{"formula": "orthorhombic RbTa3O6(TeO3)2", "sg": "Pbcm, no. 57", "xc": "r2SCAN meta-GGA", "ΔE(VB1–VB2) [eV]": 0.00}
{"formula": "RbCeAlS4", "sg": "P21/m", "xc": "r2SCAN+rVV10", "ΔE(VB1–VB2) [eV]": 0.48}
{"formula": "monoclinic K3Al2P3", "sg": "P2_1/m, no. 11", "xc": "r2SCAN+rVV10", "ΔE(VB1–VB2) [eV]": 0.24}
{"formula": "rhombohedral GaS", "sg": "R3m, no. 160", "xc": "r2SCAN+rVV10", "ΔE(VB1–VB2) [eV]": 1.45}
{"formula": "trigonal Rb3P2Br9", "sg": "P-3m1, no. 164", "xc": "r2SCAN+rVV10", "ΔE(VB1–VB2) [eV]": 0.87}
{"formula": "triclinic C20H10La2O18", "sg": "P-1, no. 2", "xc": "r2SCAN+rVV10", "ΔE(VB1–VB2) [eV]": 0.19}
{"formula": "monoclinic Cs6Ho21S34Cl", "sg": "C2/m, no. 12", "xc": "r2SCAN+rVV10", "ΔE(VB1–VB2) [eV]": 0.01}
{"formula": "monoclinic Sr3MoO6", "sg": "P2_1/c, no. 14", "xc": "r2SCAN meta-GGA", "ΔE(VB1–VB2) [eV]": 0.00}